Computed values

## reaction intermediate for Ge–Si bond cleavage by OH⁻ in the SiGe cluster model Ge(SiH₃)₂(OH)-SiH₃ in aqueous solution, 3 further explicit waters, etchant at 1 mol/L, direct path with no adduct; at this point: with the bond broken and a new group on the center
B3LYP-D4/C-PCM results
length of the Ge–Si bond to the leaving group: 4.149 Å

## second intermediate in the aqueous cleavage of the Ge-Si bond of GeH(SiH3)F-SiH3 (a cluster model of SiGe) by water, 3 further explicit waters, in pure water, associative path; at this point: with the bond broken and a new group on the center
B3LYP-D4/C-PCM results
length of the Ge–Si bond to the leaving group: 4.198 Å
germanium–oxygen distance in the new bond: 1.803 Å
new bond–leaving group bond angle: 46 °

## the transition state in the aqueous cleavage of the Ge-Si bond of GeH-Si at a corner of a ten-atom cage cut from silicon and capped with H, as on a (111) face, with Si elsewhere (a cluster model of SiGe) by HF2⁻, 3 further explicit waters, etchant at 1 mol/L, direct path with no adduct; at this point: Ge-F forms, Ge-Si breaks and H transfer
B3LYP-D4/C-PCM results
length of the Ge–Si bond to the leaving group: 3.526 Å
imaginary frequency (absolute value): 93 cm^-1
incipient Ge–F bond length: 1.871 Å
forming bond–leaving group bond angle: 173 °

## the second intermediate in the aqueous cleavage of the Ge-Si bond of Ge(SiH3)(OH)2-SiH3 (a cluster model of SiGe) by HF with H3O⁺, 3 further explicit waters, etchant at 1 mol/L, its parts already together, associative path; at this point: with the bond broken and a new group on the center
B3LYP-D4/C-PCM results
length of the Ge–Si bond to the leaving group: 3.859 Å
germanium–fluorine distance in the new bond: 1.780 Å
new bond–leaving group bond angle: 155 °

## first transition state in the aqueous oxidation of the Ge-Si bond of Ge(OH)3-SiH3 (a cluster model of SiGe) by HO2⁻, 3 further explicit waters, etchant at 1 mol/L, multistep oxidation; at this point: Si-O forms
B3LYP-D4/C-PCM results
length of the Ge–Si bond to the leaving group: 2.387 Å
imaginary frequency (absolute value): 70 cm^-1

## TS2 for cleavage of the Ge–Si bond of the SiGe model cluster Ge(SiH₃)₂F-SiH₃ by HF in water, 3 further explicit waters, etchant at 1 mol/L, associative path; at this point: Ge-Si breaks and H transfer
B3LYP-D4/C-PCM results
length of the Ge–Si bond to the leaving group: 3.623 Å
imaginary frequency (absolute value): 115 cm^-1

## second intermediate in the aqueous oxidation of the Ge-Si bond of Ge(OH)3-SiH3 (a cluster model of SiGe) by HO2⁻, 3 further explicit waters, etchant at 1 mol/L, multistep oxidation; at this point: with the bond broken and nothing in its place
B3LYP-D4/C-PCM results
length of the Ge–Si bond to the leaving group: 5.909 Å

## first transition state in the aqueous oxidation of the Ge-Si bond of Ge(OH)2F-SiH3 (a cluster model of SiGe) by peracetic acid, 3 further explicit waters, etchant at 1 mol/L, multistep oxidation; at this point: Ge-O forms and H transfer
B3LYP-D4/C-PCM results
length of the Ge–Si bond to the leaving group: 2.393 Å
imaginary frequency (absolute value): 175 cm^-1
incipient Ge–O bond length: 2.457 Å
forming bond–leaving group bond angle: 85 °